Calculated properties

CaB$_2$PtO$_6$ (R$\bar{3}$), +0.5% (10$\bar{1}$0) biaxial strain by GGA-PBE (remark: doubtful) → electron effective mass 2.81 m_e